First-principles data

RPBE run on NaCl-type sodium iodide finished: effective isotropic shear modulus μ = 7.07 GPa, aggregate Young's modulus = 17.8 GPa, isotropic Poisson's ratio = 0.259, elastic stiffness coefficient c11 = 22.1 GPa, elastic stiffness coefficient c12 = 7.4 GPa, elastic stiffness coefficient c13 = 7.4 GPa [experiment: shear modulus 8.4 GPa, Young's modulus 21.85 GPa (NaCl structure, polycrystal, 298 K, Voigt-Reuss-Hill average of single-crystal constants, from single-crystal elastic constants), Poisson's ratio 0.28, C11 30.25 GPa (NaCl structure, single crystal, 298 K, adiabatic, ultrasonic), C12 9.12 GPa (single crystal, 300 K)]
BLYP run on KAl3(SO4)2(OH)6 (R-3m, No. 166) finished: effective isotropic shear modulus μ = 38.7 GPa, aggregate Young's modulus = 90.6 GPa, isotropic Poisson's ratio = 0.172, elastic stiffness coefficient c11 = 152 GPa, elastic stiffness coefficient c12 = 37.0 GPa, elastic stiffness coefficient c13 = 14.7 GPa